DFT results

Formula  Case  Method  Remark  Chemical shift ΔEb of the chlorine 2p3/2 binding energy relative to chlorine bonded to boron in BCl3 vapour [eV]
clean monoclinic ZrO2(-111) surface  Cl atom (bonded to B, and to Zr of the surface; one of 2 alike) of intact adsorbed BCl3, surface coverage 0.75 nm⁻²  HSE06 ΔSCF on r²SCAN+rVV10 geometries  not checked against measurements  -2.88